We ran HSE06 on SrCaPt2Ga2 (P-3m1) and found that its DOS within ~0.2 eV of EF is 0.520 states/eV per atom, its stiffness matrix element C11 is 106.7 GPa, its stiffness matrix element C12 is 115.2 GPa, its stiffness matrix element C13 is 45.47 GPa, its stiffness matrix element C33 is 60.63 GPa and its stiffness matrix element C44 is 24.12 GPa.
When AgAl₄CaGe₂ (R-3m, rhombohedral) is calculated with PBEsol, the incompressibility is 69 GPa.